First-principles data

ordered Zr₀.₇₅Ti₀.₂₅S₂ (R3̄m, rhombohedral), two-dimensional (2D) nanosheet, 1 layer / r²SCAN+rVV10 / calculated band gap 1.0 eV
ordered LiBa₀.₅Sr₀.₅Bi (C2/m, monoclinic) / MS-PBEl / calculated band gap 0.7 eV
MoRu₂(0001) (P6₃/mmc, hexagonal), 13.0 Å film / HSE / calculated band gap 0.0 eV
Hf₂SnSe₅Te (Cm, monoclinic), two-dimensional (2D) nanosheet, 2 layers / r²SCAN+rVV10 (remark: doubtful: the gap is so narrow that the bands may be crossed or inverted) / calculated band gap 0.1 eV